Calculated properties

According to hybrid DFT (HSE06), Mg on Hf's site next to interstitial H in monoclinic HfO2 in P21/c (charge 0, spin 1/2, about C1 symmetry, nucleus: O with 1 Mg at 2.13 Å and 3 Hf at 2.14 to 2.22 Å, 2.6 Å from the atom with the most spin) (remark: this charge is never the stable one) has an integrated p spin density inside the atomic PAW sphere of 0.024 electrons.
According to hybrid DFT (HSE06), a Fe interstitial (Fe_i) in alpha-alumina (charge +1, spin 3/2, about Ci symmetry, nucleus: O with 4 Al at 1.88 to 2.04 Å and 1 Fe at 2.06 Å, 2.06 Å from the atom with the most spin, mean of 4 alike) has an integrated p spin density inside the atomic PAW sphere of 0.026 electrons.
According to hybrid DFT (HSE06), a C substitutional on Si (CSi) in alpha-quartz silica in No. 154 (charge -1, spin 1/2, about C1 symmetry, nucleus: O with 1 C at 1.36 Å and 1 Si at 1.63 Å, 1.36 Å from the atom with the most spin, the lower in isotropic coupling's size of 2 such) (remark: this charge is never the stable one) has an integrated p spin density inside the atomic PAW sphere of 0.068 electrons.
At the hybrid DFT (HSE06) level, As on Si's site in β-Si3N4 in P63/m (charge -2, spin 1/2, about C1 symmetry, nucleus: N with 2 Si at 1.64 Å, 2.46 Å from the atom with the most spin) (remark: this charge is never the stable one) shows an integrated p spin density inside the atomic PAW sphere of 0.078 electrons.
According to hybrid DFT (HSE06), W on In's site next to a vacancy of Zn in InGaZnO4 in P2/m (Ga and Zn ordered in rows, charge +2, spin 1/2, on the In site with 6 O at a mean 2.19 Å, about C1 symmetry, nucleus: O with 2 Ga at 1.86 to 2.18 Å and 2 Zn at 2.01 to 2.02 Å, 2.55 Å from the atom with the most spin) (remark: not fully relaxed) has an integrated p spin density inside the atomic PAW sphere of 0.074 electrons.